Calculated properties

| Compound | System | Method | Remark | Result |
|---|---|---|---|---|
| Si2H6* → SiH3SiH2* + H* on Ir(211) at an hfac precoverage of 1.6 nm⁻² | 1.82 nm² cell, hfac: hexafluoroacetylacetonate | RPBE//rev-vdW-DF2 | any barrier to entering the layer is left out | energy of the activated complex relative to the reactant in the gas phase 1.21 eV |
| the reaction SiCl4* → SiCl3* + Cl* on Si-terminated PtSi(011) (axes b < a < c) precovered with 5.1 F per nm² | 1.58 nm² cell | RPBE//rev-vdW-DF2 | the surface itself rearranges; the layer rearranges into a higher form than its reference, and a lower one may exist | energy of the activated complex relative to the reactant in the gas phase 2.77 eV; transition-state energy relative to that on the clean surface, both referenced to the gas phase 1.74 eV |
| the reaction CH3OH* → CH2OH* + H* on Mo(110) precovered with 10.7 O per nm² | 1.12 nm² cell | optB88-vdW//rev-vdW-DF2 | the same calculation in rev-vdW-DF2 missed its lab check on clean surfaces' barriers; the layer has a lower arrangement that the search missed; any barrier to entering the layer is left out | energy of the activated complex relative to the reactant in the gas phase 0.18 eV |
| (CH3)3CNH2(ads) → CH3C(CH2)(CH3)NH2(ads) + H(ads) on Ru(0001) at a Cl precoverage of 5.9 nm⁻² | 1.02 nm² cell | r²SCAN+rVV10//rev-vdW-DF2 | the same calculation in rev-vdW-DF2 missed its lab check on clean surfaces' barriers; any barrier to entering the layer is left out | energy of the activated complex relative to the reactant in the gas phase -0.57 eV |
| reaction Rh(acac)(cod)* → Rh(cod)* + acac* on Rh(111) precovered with 23.5 B per nm² | 1.57 nm² cell, acac: acetylacetonate, cod: 1,5-cyclooctadiene | optB88-vdW//rev-vdW-DF2 | the same calculation in rev-vdW-DF2 missed its lab check on clean surfaces' barriers; the layer has a lower arrangement that the search missed; the barrier may be far too high, as the path may not begin at the reactant's lowest pose; the saddle has no imaginary mode on a rigid slab; the surface itself rearranges; the search may have missed a lower arrangement of the layer; DFT didn't follow the whole path; the saddle is mainly another motion than the bond's breaking | energy of the activated complex relative to the reactant in the gas phase -2.26 eV |
| SiH3N(CH3)2* → N(CH3)2* + SiH3* on silicon-terminated C54-TiSi2(111) with 10.3 preadsorbed Cl/nm² | 1.36 nm² cell | optB88-vdW//rev-vdW-DF2 | the same calculation in rev-vdW-DF2 missed its lab check on clean surfaces' barriers; the layer has a lower arrangement that the search missed; the barrier may be too high, as the path starts above the reactants' lowest state; the surface itself rearranges; counts from the reactant's rearranged layer; the top may be too high, as its layer is in a higher form than the reactant's; may include a further rebuilding of the surface; DFT didn't follow the whole path | energy of the activated complex relative to the reactant in the gas phase 2.06 eV |
| I loss from SiH2I2* to give SiH2I* and I* on the Si-terminated (10-12) facet of NbSi2 already carrying 16.3 F adatoms per nm² | 1.53 nm² cell | RPBE//rev-vdW-DF2 | the layer has a lower arrangement that the search missed; the surface itself rearranges; the layer rearranges into a higher form than its reference, and a lower one may exist; may include a further rebuilding of the surface; only an estimate, as no saddle converged | energy of the activated complex relative to the reactant in the gas phase 3.03 eV |
| dissociation of adsorbed SiH3N(CH3)2 into adsorbed SiH2N(CH3)2 and adsorbed H on the Si-terminated (011) surface of MnP-type RhSi (b < a < c setting) precovered with 20.2 Rh per nm² | 1.58 nm² cell | r²SCAN+rVV10//rev-vdW-DF2 | the same calculation in rev-vdW-DF2 missed its lab check on clean surfaces' barriers; the path may rise further; only an estimate, as no saddle converged; a reactant or product has no intact minimum | energy of the activated complex relative to the reactant in the gas phase -0.66 eV |
| reaction Al(EtCp)(CH3)2* → Al(CH3)2* + (EtCp)* on Al/Ru-terminated RuAl(110) | - | RPBE//rev-vdW-DF2 | further bonds break past the saddle; the top lies below the separated reactants or products | energy of the activated complex relative to the reactant in the gas phase -0.71 eV |
| splitting of SiBr3CH3* into SiBr3* and CH3* on the scandium/silicon-terminated (010) face of ScSi (c the shortest axis, b the longest) | - | optB88-vdW//rev-vdW-DF2 | the same calculation in rev-vdW-DF2 missed its lab check; it probably has a faster way to split; only an estimate, as no saddle converged; a reactant or product has no intact minimum | energy of the activated complex relative to the reactant in the gas phase -1.73 eV |
| MoI4* → MoI3* + I* on Mo-precovered, Si-terminated tetragonal MoSi2(112) (19.4 Mo/nm²) | 1.24 nm² cell | r²SCAN+rVV10//rev-vdW-DF2 | the same calculation in rev-vdW-DF2 missed its lab check on clean surfaces' barriers; the barrier may be too high, as the path starts above the reactants' lowest state; the surface itself rearranges; the layer rearranges into a lower form than its reference; only an estimate, as no saddle converged; further bonds break past the saddle | energy of the activated complex relative to the reactant in the gas phase -8.56 eV |
| reaction SiH3N(CH3)2* → N(CH3)2* + SiH3* on Ni-terminated δ-Ni2Si(100) (axes b < a < c) precovered with 13.4 Si per nm² | 1.05 nm² cell | RPBE//rev-vdW-DF2 | the surface itself rearranges | energy of the activated complex relative to the reactant in the gas phase 0.64 eV |